DFT results

Compound & Symmetry & Method & Result \\
\hline
UNiAs2 & P4/nmm & DFT-r2SCAN & average atomic basin volume of uranium from Bader analysis 19.9 Å³; average atomic basin volume of nickel from Bader analysis 11.9 Å³; average atomic basin volume of arsenic from Bader analysis 20.6 Å³ \\
Ca4Ta2O9 & Pbcn & DFT-r2SCAN & E_hull 57 meV per atom; cohesive energy (E_coh) 6.61 eV atom⁻¹; calculated density 5.45 g/cm³; spin-orbit-corrected formation energy per atom -3.283 eV atom⁻¹ \\
Ag2SbTe2Se & Cmc21 & r2SCAN+rVV10 & shear modulus of elasticity 4.4 GPa; modulus of elasticity in tension 12.3 GPa; Poisson's ratio ν 0.40; calculated density 6.35 g/cm³; K 19.7 GPa; elastic anisotropy (universal index) 6.8 \\
Rb3Ca2NpO6 & C2/m & DFT-r2SCAN & electron DOS effective mass 6.7 m₀; N_c at 300 K 4.4e+20 cm^-3; E(next same-spin CB) − E(lowest CB) 0.03 eV; exchange splitting between the conduction band minima of the two spin channels 0.50 eV; hole effective mass m_h* 24 m₀; hole density-of-states effective mass 11 m₀ \\
La6RuTe5 & C2/m & r2SCAN+rVV10 & C46 14.2 GPa \\
CaZr(AsO4)2 & I-4m2 & r2SCAN shifted to the HSE06 gap & refractive index n (λ → ∞) 1.85; high-frequency relative permittivity 3.44; index of refraction at 589 nm 1.88; double refraction at long wavelengths 0.119; birefringence (λ = 589 nm) 0.125; Abbe no. 47 \\
Sr2GeTe4 & Ama2 & r2SCAN+rVV10 & heat of formation -1.15 eV atom⁻¹ \\
NbO2F (niobium dioxyfluoride) & P2_12_12_1 & DFT-r2SCAN & a-axis hole mass m_h,a 4.0 m₀; effective mass of holes in the c direction 5.9 m₀; effective hole mass parallel to b 16 m₀ \\
Pd8In2Sb & C2/m & DFT-r2SCAN & atomic volume 16.4 Å^3/atom \\
Ti6MoGa & P-6m2 & DFT-r2SCAN & colour parameter L* 81; CIELAB red-green coordinate a* 1; colour coordinate b* 5; CIELAB chroma C* 5 \\
Sc6FeCo & I4/mmm & DFT-r2SCAN & mean net atomic charge of Sc from Bader analysis 0.72 e; mean net atomic charge of Fe from Bader analysis -2.20 e; mean net atomic charge of Co from Bader analysis -2.14 e \\
IrPtGe2 & Pmn2_1 & DFT-r2SCAN & ε_2^inter(0.5 eV) 1.8; ε_2^inter(0.75 eV) 5.2; ε_2^inter(1 eV) 9.1; ε_2^inter(1.25 eV) 14; ε_2^inter(1.5 eV) 18; ε_2^inter(2 eV) 20 \\